Simulation summary

Si-rich a-SiN:H with 13 at.% H (Si52N56H16 model), one H2O molecule, guest in the most stable position of one cell, its centre 1.98 Å from the nearest atom of the empty glass, nearest guest–host pair H–H at 1.79 Å by r²SCAN on r²SCAN+rVV10 geometries (remark: not checked against measurements; the glass is a bond-switching model; for the intact gas, which may also react with the glass) → ΔE_sol (free gas → dissolved state, negative if exothermic) -0.09 eV
additional cobalt atom in the amorphous GeSe2 matrix, +1 charge state, Fermi level at the middle of the gap, averaged over supercells using the most stable site in each by r²SCAN+rVV10 on r²SCAN geometries (remark: not checked against measurements; a learned potential made the glass; the guest binds to a flaw of the glass in some cells; the glass settled further in some cells) → E_sol (ref. bulk Co) 0.27 eV, solution energy relative to a free Co atom -4.62 eV
interstitial Ba in fluorinated silica glass (SiOF) containing 7% F, +2 charge state, Fermi level at the middle of the gap, averaged over supercells using the most stable site in each by HSE06 on r²SCAN geometries (remark: not checked against measurements; the glass is a bond-switching model) → solution energy relative to a free Ba atom -4.93 eV
added indium atom in amorphous SiO2 with OH/Si = 1/6, charge state 0, averaged over the lowest-energy site in each cell by PBEsol on r²SCAN geometries (remark: not checked against measurements; the glass is a bond-switching model) → E_sol (ref. bulk In) 2.35 eV, solution energy relative to a free In atom -0.38 eV
IrSi (Pnma), one C atom captured by the Ir monovacancy, C with 3 Si and 1 Ir neighbors, incl. vacancy formation, μ_C from CH4 with H2 released, μ_Ir from pure Ir by r²SCAN+rVV10 on rescaled r²SCAN geometries (remark: not checked against measurements) → solution energy without ZPE correction 5.15 eV, solution energy including r2SCAN zero-point energy 4.59 eV
WSi2 (I4/mmm), Ni(W) defect by r²SCAN (remark: not checked against measurements; may not be converged with the cell's size) → heat of solution of nickel (references: bulk Ni and bulk W) 1.96 eV
ZrC (Fm-3m), Ru(C) defect by RPBE on r²SCAN geometries (remark: not checked against measurements) → solution energy of Ru relative to bulk Ru and diamond 6.06 eV
Cu (Fm-3m), vacancy-trapped fluorine, F coordination: 12 Cu, incl. E_f(vacancy), F source: F2 gas by RPBE on rescaled r²SCAN geometries (remark: not checked against measurements) → solution energy without ZPE correction -0.49 eV
additional copper atom in the amorphous Al2SiO5 matrix, +2 charge state, Fermi level at the middle of the gap, averaged over supercells using the most stable site in each by r²SCAN+rVV10 on r²SCAN geometries (remark: not checked against measurements; a learned potential made the glass) → E_sol (ref. bulk Cu) 2.70 eV, solution energy relative to a free Cu atom -1.43 eV
TiSi2 (Fddd), P(i) defect, preferred site, P chemical potential from P2(g) by PBEsol on rescaled r²SCAN geometries (remark: not checked against measurements; a lower, broken-up form of the interstitial isn't counted) → solution energy without ZPE correction 1.10 eV, solution energy including r2SCAN zero-point energy 1.13 eV
TiN (Fm-3m), I(i) defect, minimum-energy configuration, I_N plus kicked-out N, I coordination 6 Ti + 13 N, off-lattice host N, I2(g) as the I reservoir by r²SCAN (remark: not checked against measurements; the small cell strains the interstitial, raising its energy) → solution energy without ZPE correction 15.00 eV, E_sol (with ZPE) 15.04 eV
additional aluminum atom in the amorphous La2Si2O7 matrix, +1 charge state, Fermi level at the middle of the gap, averaged over supercells using the most stable site in each by DD-PBE0 on r²SCAN geometries (remark: not checked against measurements; a learned potential made the glass) → solution energy relative to a free Al atom -4.29 eV